First-principles data

Compound  System  Functional  Remark  Ti-C distance in the transition state (breaking bond) [Å]  Magnitude of the transition state's imaginary frequency (rigid slab) [cm-1]  Net Bader charge on the adsorbate in the transition state [e]  Zero-point correction to the forward barrier [eV]
Ti(C6H6)2* → Ti(C6H6)* + C6H6* on silicon-terminated C54-TiSi2(111) with 8.8 preadsorbed Cl/nm²  slab area 1.82 × 10⁻¹⁴ cm² per cell  rev-vdW-DF2  the layer has a lower arrangement that the search missed; the barrier may be far too high, as the path may not begin at the reactant's lowest pose; the surface itself rearranges; the layer rearranges into a higher form than its reference, and a lower one may exist; may include a further rebuilding of the surface; DFT didn't follow the whole path  2.45  114  1.31  0.00